First-principles data

## tetragonal Sc<sub>3</sub>PdAg<sub>2</sub> (P4/mmm, tetragonal), neutral scandium-site vacancy (14-fold site), 24-atom supercell
HSE06 results
density of states within about 0.4 eV of the Fermi level: 0.616 states/eV per atom

## trigonal B<sub>6</sub>N<sub>3</sub>P<sub>2</sub>As (P3m1, trigonal), neutral phosphorus antisite on the boron site (site 5 of 6), 48-atom supercell
LDA results
density of states within about 0.4 eV of the Fermi level: 0.102 states/eV per atom

## WZnAl2 (I-4m2), neutral Zn-on-Al antisite (site 2 of 2), 36-atom cell
PBEsol results
density of states within about 0.4 eV of the Fermi level: 0.227 states/eV per atom

## tetragonal ordered TiPtCuIn<sub>0.5</sub>Al<sub>0.5</sub> (P-4m2, tetragonal), neutral copper-site vacancy, 32-atom supercell
r²SCAN+SOC results
density of states within about 0.4 eV of the Fermi level: 0.437 states/eV per atom

## tetragonal Sr<sub>2</sub>Pt<sub>3</sub>NiAl<sub>4</sub> (P-4m2, tetragonal), neutral aluminum antisite on the strontium site, 30-atom supercell
LDA results
density of states within about 0.4 eV of the Fermi level: 0.528 states/eV per atom

## Cu3Au-type MnNi<sub>3</sub>, tin-for-manganese substitution, Sn doping level: 12.5%
OFR2 results
density of states within about 0.4 eV of the Fermi level: 0.891 states/eV per atom
spin polarisation near the Fermi level: -4.44 %
net spin moment of the cell: 37.16 μB
largest spin moment on one atom: 3.464 μB

## rhombohedral Hf<sub>3</sub>N (R-3c, rhombohedral), titanium-for-hafnium substitution, 1 in every 24 substituted
r2SCAN results
density of states within about 0.4 eV of the Fermi level: 0.604 states/eV per atom

## double perovskite Ba<sub>2</sub>NiOsO<sub>6</sub>, nitrogen-for-oxygen substitution, 1 in every 24 substituted
PBEsol results
density of states within about 0.4 eV of the Fermi level: 0.475 states/eV per atom
spin polarisation near the Fermi level: 26.11 %
net spin moment of the cell: 13.78 μB
largest spin moment on one atom: 1.590 μB

## triclinic Ti<sub>4</sub>CO<sub>5</sub> (P-1, triclinic), neutral oxygen-site vacancy (site 1 of 3), 30-atom supercell
WC results
density of states within about 0.4 eV of the Fermi level: 0.391 states/eV per atom

## tetragonal PaP<sub>2</sub> (P4/nmm, tetragonal), tungsten-for-protactinium substitution, 1 in every 8 substituted
r2SCAN results
density of states within about 0.4 eV of the Fermi level: 0.750 states/eV per atom

## monoclinic Co<sub>2</sub>Ni<sub>3</sub>Al<sub>2</sub> (C2/m, monoclinic), neutral oxygen at an interstitial site, 28-atom supercell
BEEF-vdW results
density of states within about 0.4 eV of the Fermi level: 0.840 states/eV per atom
spin polarisation near the Fermi level: -39.93 %
net spin moment of the cell: 11.85 μB
largest spin moment on one atom: 1.443 μB

## B2 MnPd (Pm-3m)
GAM results
density of states within about 0.4 eV of the Fermi level: 0.545 states/eV per atom
largest spin moment on one atom: 4.159 μB
expt.: MnPd (CuAuI type, P4/mmm): ordered moment = 4.4 μB (for Mn, 298 K, neutron diffraction)

## orthorhombic MgPt<sub>3</sub> (Cmmm, orthorhombic), neutral magnesium antisite on the platinum site (next to 4 Mg and 8 Pt), 32-atom supercell
PBEsol results
density of states within about 0.4 eV of the Fermi level: 0.582 states/eV per atom

## TaNbMoP3 (P3m1), Hf substituting for Ta, 1 in 4
r2SCAN results
density of states within about 0.4 eV of the Fermi level: 0.330 states/eV per atom

## cubic Ba<sub>2</sub>YHfO<sub>6</sub> (Fm-3m, cubic), neutral barium-site vacancy, 40-atom supercell
r²SCAN+rVV10 results
density of states within about 0.4 eV of the Fermi level: 0.916 states/eV per atom

## Sc3GeTe2 (C2/c), Ni substituting for Ge, 1 in 6
r²SCAN+rVV10 results
density of states within about 0.4 eV of the Fermi level: 0.383 states/eV per atom

## trigonal Pt<sub>2</sub>Cu (P3m1, trigonal), neutral platinum-site vacancy (site 1 of 4), 36-atom supercell
PBEsol results
density of states within about 0.4 eV of the Fermi level: 0.846 states/eV per atom

## trigonal Cu<sub>2</sub>Al<sub>3</sub> (P-3m1, trigonal), germanium-for-copper substitution, 1 in every 12 substituted
MVS results
density of states within about 0.4 eV of the Fermi level: 0.217 states/eV per atom

## triclinic Ag<sub>2</sub>F<sub>5</sub> (P-1, triclinic), mercury-for-silver substitution (site 3 of 4), 1 in every 8 substituted
v2-sregTM results
density of states within about 0.4 eV of the Fermi level: 0.245 states/eV per atom

## rhombohedral SnGe<sub>3</sub>Si<sub>10</sub> (R3m, rhombohedral), indium-for-germanium substitution (site 2 of 3), 1 in every 9 substituted
optB88-vdW results
density of states within about 0.4 eV of the Fermi level: 0.082 states/eV per atom

## tetragonal Sr<sub>8</sub>ZnBi<sub>5</sub> (I-4, tetragonal), neutral bismuth self-interstitial, 28-atom supercell
optPBE-vdW results
remark: doubtful: a label or description may not fit the structure that was computed
density of states within about 0.4 eV of the Fermi level: 0.252 states/eV per atom

## hexagonal LaPdNi<sub>3</sub>B (P6/mmm, hexagonal), neutral palladium antisite on the lanthanum site (18-fold site), 36-atom supercell
r2SCAN results
density of states within about 0.4 eV of the Fermi level: 0.396 states/eV per atom

## monoclinic Y<sub>3</sub>Ru<sub>3</sub>Ga<sub>8</sub> (C2/m, monoclinic), scandium-for-yttrium substitution (16-fold site), 1 in every 6 substituted
r²SCAN+SOC results
density of states within about 0.4 eV of the Fermi level: 0.492 states/eV per atom

## hexagonal Ru<sub>7</sub>Co<sub>3</sub> (P-6m2, hexagonal), manganese-for-cobalt substitution (site 1 of 2), Mn doping level: 11.1%
GAM results
density of states within about 0.4 eV of the Fermi level: 1.007 states/eV per atom
spin polarisation near the Fermi level: -10.39 %
net spin moment of the cell: 14.35 μB
largest spin moment on one atom: 3.064 μB

## tetragonal ordered Zr<sub>0.625</sub>Ti<sub>0.375</sub>N (P4/mmm, tetragonal), niobium-for-zirconium substitution (site 3 of 3), Nb doping level: 20%
r²SCAN+rVV10 results
density of states within about 0.4 eV of the Fermi level: 0.377 states/eV per atom

## triclinic Hf<sub>4</sub>Co<sub>2</sub>SnSb (P-1, triclinic)
HSE06 results
density of states within about 0.4 eV of the Fermi level: 0.478 states/eV per atom

## purple plague (AuAl2) (Fm-3m), Pb substituting for Au, 1 in 16
HISS results
remark: doubtful
density of states within about 0.4 eV of the Fermi level: 0.251 states/eV per atom

## beta-MoGe<sub>2</sub> (I4/mmm, tetragonal), tantalum-for-molybdenum substitution, 1 in every 9 substituted
AM05 results
density of states within about 0.4 eV of the Fermi level: 0.290 states/eV per atom

## FeNi7 (P4/mmm), neutral Fe-on-Ni antisite (site 3 of 3), 32-atom cell
PBEsol results
density of states within about 0.4 eV of the Fermi level: 1.128 states/eV per atom
spin polarisation near the Fermi level: -56.90 %
net spin moment of the cell: 30.4 μB
largest spin moment on one atom: 2.821 μB

## MoSi3C4 (Fmm2)
r2SCAN results
density of states within about 0.4 eV of the Fermi level: 0.133 states/eV per atom
spin polarisation near the Fermi level: 84.68 %
largest spin moment on one atom: 1.561 μB

## MoSi2-type HfPd<sub>2</sub>
LAK results
density of states within about 0.4 eV of the Fermi level: 0.502 states/eV per atom

## 1T-PtSe2 (P-3m1), Sn substituting for Se, 1 in 18
r²SCAN+D3(BJ) results
density of states within about 0.4 eV of the Fermi level: 0.171 states/eV per atom